{"compound": "Br₂GeLi₆O₄", "space_group": "F4̄3m", "method": "DFT-HSE06", "calculated minimum direct band gap [eV]": 5.79, "calculated band gap in the presence of spin-orbit coupling [eV]": 5.66, "calculated smallest same-k valence-to-conduction gap with SOC [eV]": 5.66}
{"compound": "Li₄O₆ScU", "space_group": "C2", "method": "DFT-HSE06", "calculated minimum direct band gap [eV]": 3.94}
{"compound": "Bi₂S₃", "space_group": "R3̄c", "method": "DFT-HSE06", "calculated minimum direct band gap [eV]": 1.79, "calculated band gap in the presence of spin-orbit coupling [eV]": 0.85, "calculated smallest same-k valence-to-conduction gap with SOC [eV]": 0.92, "experiment": "Bi2S3 (Pnma): smallest direct gap 1.7 eV (electrodeposited film); Bi2S3 (orthorhombic, Pnma): band gap 1.3 eV"}
{"compound": "KScSe₄", "space_group": "P4/nbm", "method": "DFT-HSE06", "calculated minimum direct band gap [eV]": 1.67, "calculated band gap in the presence of spin-orbit coupling [eV]": 0.90}
{"compound": "CaMo₂O₄", "space_group": "Pmmn", "method": "DFT-HSE06", "calculated minimum direct band gap [eV]": 2.82}
{"compound": "C₁₂H₁₃CuN₃O₆", "space_group": "P1̄", "method": "DFT-HSE06", "calculated minimum direct band gap [eV]": 2.41}
{"compound": "AlCrFeHf", "space_group": "F4̄3m", "method": "DFT-HSE06", "calculated minimum direct band gap [eV]": 1.67, "calculated band gap in the presence of spin-orbit coupling [eV]": 1.21}
{"compound": "Ca₂(SO₄)₂·H₂O", "space_group": "C2", "method": "DFT-HSE06", "calculated minimum direct band gap [eV]": 7.87, "calculated band gap in the presence of spin-orbit coupling [eV]": 7.87}